Calculated properties

Compound  Space group  Functional  ε2^inter(0.5 eV)  ε2^inter(0.75 eV)  ε2^inter(1 eV)  ε2^inter(1.25 eV)  ε2^inter(1.5 eV)  ε2^inter(2 eV)
LaPtZn intermetallic  Pnma  DFT-r2SCAN  77  43  41  34  20  13